According to HSE06, Al2SbAs (Cmmm) (3 + 3 superlattice) has a formation energy from the elements of -0.37 eV per atom.
At the MACE-MPA-0 (machine-learned potential) level, ZnHg2TeSe2 (Cmc21) shows a shear modulus (VRH average) of 14.93 GPa, a Young's modulus (Voigt–Reuss–Hill average) of 40.01 GPa, a frequency of the highest optical mode at Γ in the computed cell of 184.3 cm^-1, a Poisson's ratio from the Hill-averaged bulk and shear moduli of 0.340, a speed of sound (longitudinal, polycrystalline) of 2.989 km s⁻¹ and an isotropic aggregate VS of 1.473 km s⁻¹.
According to LDA, Nb2Co3Si Laves phase (remark: doubtful: it includes the strain energy of another functional's geometry) has a formation energy from the elements of -0.56 eV per atom.
According to HSE06, ZrTiPt2Si4 (C2/m, No. 12) (m/n superlattice, m = 2, n = 2) has a density of states N(E) averaged over approximately EF ± 0.4 eV of 0.206 states/eV per atom.
According to r2SCAN, LaNbO4 (Cmc2_1, No. 36) has a formation energy from the elements of -3.46 eV per atom.
According to PET-OMat-S (machine-learned potential), CoPdNi6Ge4 (P4mm, No. 99) (m/n superlattice, m = 1, n = 1) has a compression modulus of 166 GPa.
At the r2SCAN+D3(BJ) level, Hf2Zr2RuRh3 (Amm2, No. 38) (m/n superlattice, m = 1, n = 1) shows a formation energy from the elements of -0.86 eV per atom.
According to r2SCAN, CsRbCd2Sb2 (P4mm) has a formation energy from the elements of -0.52 eV per atom.
At the PET-MAD-S 1.6 (machine-learned potential) level, AgCu3Au3In (P-6m2) (1 + 1 superlattice) shows an elastic stiffness constant C44 of 29.40 GPa, a frequency of the highest optical mode at Γ in the computed cell of 178.9 cm^-1, a Poisson's ratio from the Hill-averaged bulk and shear moduli of 0.426, a speed of sound (longitudinal, polycrystalline) of 3.218 km s⁻¹, an isotropic aggregate VS of 1.157 km s⁻¹ and a Debye temperature (elastic) of 155.4 K.
At the PBEsol level, CsKRbAu3As2 (R3m, No. 160) (m/n superlattice, m = 1, n = 1) (remark: doubtful) shows a direction-averaged hole mass mh (harmonic mean) of 0.527 m0.
At the r2SCAN+SOC level, Hf4Os2Al3In3 (P-3m1, No. 164) (m/n superlattice, m = 2, n = 2) shows a formation energy from the elements of -0.33 eV per atom.
At the GAM level, CuHg2GaSe4 (I-42m) shows a volume per atom of 28.3 Å3/atom.